Simulation summary

At the HISS+SOC level, NaCu₂VSe₄ (P-42m) shows an elastic constant C33 of 32.75 GPa, an elastic constant C44 of 0.63 GPa and a Poisson's ratio (Hill average) of 0.361. At the GGA-PBEsol level, Ti3RePd2 (P4/mmm) shows an elastic constant C33 of 188.8 GPa, an elastic constant C44 of 75.09 GPa, a Poisson's ratio (Hill average) of 0.376, a longitudinal speed of sound in a polycrystal of 5.064 km/s, a transverse speed of sound in a polycrystal of 2.257 km/s and an elastic Debye temperature of 306.5 K. According to GGA-PBEsol, WPd₃Cu₂ (P4/mmm) has an elastic constant C33 of 238.1 GPa, an elastic constant C44 of 127.4 GPa, a Drude plasma energy (mean over directions) of 5.345 eV, a Drude plasma energy (in the basal plane) of 5.527 eV, a Drude plasma energy (along c) of 4.958 eV and a resistivity times mean free path, ρλ (mean over directions) of 9.460 10⁻¹⁶ Ω m². At the GGA-PBEsol level, Zn₄S₃Te (I-42m) shows an elastic constant C33 of 94.55 GPa, an elastic constant C44 of 43.03 GPa, a highest zone-centre vibration of the computed cell of 313.4 cm⁻¹, a Poisson's ratio (Hill average) of 0.305, a longitudinal speed of sound in a polycrystal of 4.830 km/s and a transverse speed of sound in a polycrystal of 2.560 km/s. At the HSE level, YPdZnGe₂ (I-4m2) shows an elastic constant C33 of 193.2 GPa, an elastic constant C44 of 63.31 GPa, a Poisson's ratio (Hill average) of 0.277, a longitudinal speed of sound in a polycrystal of 4.914 km/s, a transverse speed of sound in a polycrystal of 2.728 km/s and an elastic Debye temperature of 345.1 K. According to GGA-PBEsol, Hf3ZrPd2 (P4mm) has an elastic constant C33 of 172.7 GPa, an elastic constant C44 of 77.63 GPa, a Drude plasma energy (mean over directions) of 4.467 eV, a Drude plasma energy (in the basal plane) of 4.685 eV, a Drude plasma energy (along c) of 3.994 eV and a resistivity times mean free path, ρλ (mean over directions) of 12.80 10⁻¹⁶ Ω m². At the GGA-PBEsol level, ZrNiAs (P63/mmc) shows an elastic constant C33 of 206.4 GPa, an elastic constant C44 of 89.05 GPa, a Poisson's ratio (Hill average) of 0.292, a longitudinal speed of sound in a polycrystal of 5.859 km/s, a transverse speed of sound in a polycrystal of 3.176 km/s and an elastic Debye temperature of 422.1 K. At the GGA-PBEsol level, Ti₃In₂Al (P4/mmm) shows an elastic constant C33 of 154.9 GPa, an elastic constant C44 of 93.10 GPa, a Drude plasma energy (mean over directions) of 3.950 eV, a Drude plasma energy (in the basal plane) of 4.516 eV, a resistivity times mean free path, ρλ (mean over directions) of 10.95 10⁻¹⁶ Ω m² and a resistivity times mean free path, ρλ (in the basal plane) of 8.707 10⁻¹⁶ Ω m². According to GGA-PBEsol, MgAg₂GeS₄ (I-4) has an elastic constant C33 of 78.78 GPa, an elastic constant C44 of 21.97 GPa, a Poisson's ratio (Hill average) of 0.377, a longitudinal speed of sound in a polycrystal of 4.564 km/s, a transverse speed of sound in a polycrystal of 2.029 km/s and an elastic Debye temperature of 244.2 K. According to HSE, CaIr₂SiGe (I4mm) has an elastic constant C33 of 215.4 GPa, an elastic constant C44 of 76.63 GPa, a Poisson's ratio (Hill average) of 0.237, a longitudinal speed of sound in a polycrystal of 5.106 km/s, a transverse speed of sound in a polycrystal of 2.998 km/s and an elastic Debye temperature of 383.5 K. According to GGA-PBEsol, CaAgAl₄Ge₂ (R-3m) has an elastic constant C33 of 109.4 GPa, an elastic constant C44 of 40.46 GPa, a Poisson's ratio (Hill average) of 0.251, a longitudinal speed of sound in a polycrystal of 5.461 km/s, a transverse speed of sound in a polycrystal of 3.148 km/s and an elastic Debye temperature of 382.8 K. According to GGA-PBEsol, CsMgBiBr6 (P312) has an elastic constant C33 of 12.80 GPa, an elastic constant C44 of 5.29 GPa, a Poisson's ratio (Hill average) of 0.336, a longitudinal speed of sound in a polycrystal of 2.196 km/s, a transverse speed of sound in a polycrystal of 1.091 km/s and an elastic Debye temperature of 107.1 K. At the HSE level, SnPbSi (P-3m1) shows an elastic constant C33 of 94.51 GPa, an elastic constant C44 of 22.59 GPa, a Poisson's ratio (Hill average) of 0.283, a longitudinal speed of sound in a polycrystal of 3.460 km/s, a transverse speed of sound in a polycrystal of 1.904 km/s and an elastic Debye temperature of 200.1 K. According to rVV10, TlSnSe3 (P-31m) has an elastic constant C33 of 33.66 GPa, an elastic constant C44 of 2.52 GPa and a Poisson's ratio (Hill average) of 0.372. According to GGA-PBEsol, TaHf₂AlB₈ (P6/mmm) has an elastic constant C33 of 426.8 GPa, an elastic constant C44 of 114.2 GPa, a Poisson's ratio (Hill average) of 0.214, a longitudinal speed of sound in a polycrystal of 7.005 km/s, a transverse speed of sound in a polycrystal of 4.225 km/s and an elastic Debye temperature of 662.3 K. According to GGA-PBEsol, Zr₃Ti₃Ge₂P (P-62m) has an elastic constant C33 of 216.5 GPa, an elastic constant C44 of 111.1 GPa, a Poisson's ratio (Hill average) of 0.244, a longitudinal speed of sound in a polycrystal of 6.522 km/s, a transverse speed of sound in a polycrystal of 3.795 km/s and an elastic Debye temperature of 486.9 K. According to GGA-PBEsol, Nb₃Ti₃Ge₂Si (P-62m) has an elastic constant C33 of 254.0 GPa, an elastic constant C44 of 108.0 GPa, a Poisson's ratio (Hill average) of 0.282, a longitudinal speed of sound in a polycrystal of 6.528 km/s, a transverse speed of sound in a polycrystal of 3.594 km/s and an elastic Debye temperature of 474.5 K. According to GGA-PBEsol, Al₄NAs₂P (I-4) has an elastic constant C33 of 134.7 GPa, an elastic constant C44 of 67.75 GPa, a Poisson's ratio (Hill average) of 0.280, a Vickers hardness (empirical estimate) of 7.592 GPa, a longitudinal speed of sound in a polycrystal of 6.914 km/s and a transverse speed of sound in a polycrystal of 3.825 km/s. According to GGA-PBEsol, PoAl₂S₄ (I4/m) has an elastic constant C33 of 99.59 GPa, an elastic constant C44 of 18.92 GPa, a Poisson's ratio (Hill average) of 0.126, a longitudinal speed of sound in a polycrystal of 3.553 km/s, a transverse speed of sound in a polycrystal of 2.324 km/s and an elastic Debye temperature of 265.9 K. At the GGA-PBEsol level, Pb3Si5Ge8 (R3m) shows an elastic constant C33 of 111.5 GPa, an elastic constant C44 of 27.01 GPa, a Poisson's ratio (Hill average) of 0.280, a longitudinal speed of sound in a polycrystal of 4.178 km/s, a transverse speed of sound in a polycrystal of 2.310 km/s and an elastic Debye temperature of 262.8 K. According to GGA-PBEsol, VNi₂Si₂ (P4/mbm) has an elastic constant C33 of 343.2 GPa, an elastic constant C44 of 78.08 GPa, a Poisson's ratio (Hill average) of 0.307, a longitudinal speed of sound in a polycrystal of 7.151 km/s, a transverse speed of sound in a polycrystal of 3.775 km/s and an elastic Debye temperature of 557.6 K. At the GGA-PBEsol level, AgHg₂AlS₄ (I-42m) shows an elastic constant C33 of 76.83 GPa, an elastic constant C44 of 24.34 GPa, a Poisson's ratio (Hill average) of 0.376, a longitudinal speed of sound in a polycrystal of 3.875 km/s, a transverse speed of sound in a polycrystal of 1.728 km/s and an elastic Debye temperature of 204.4 K. At the GGA-PBEsol level, Li₂ZnGeTe₄ (I-42m) shows an elastic constant C33 of 39.62 GPa, an elastic constant C44 of 8.54 GPa, a Poisson's ratio (Hill average) of 0.344, a longitudinal speed of sound in a polycrystal of 3.077 km/s, a transverse speed of sound in a polycrystal of 1.500 km/s and an elastic Debye temperature of 164.0 K. According to GGA-PBEsol, SrNiCuSi (P6₃mc) has an elastic constant C33 of 117.4 GPa, an elastic constant C44 of 18.23 GPa, a Poisson's ratio (Hill average) of 0.293, a longitudinal speed of sound in a polycrystal of 4.912 km/s, a transverse speed of sound in a polycrystal of 2.657 km/s and an elastic Debye temperature of 333.9 K.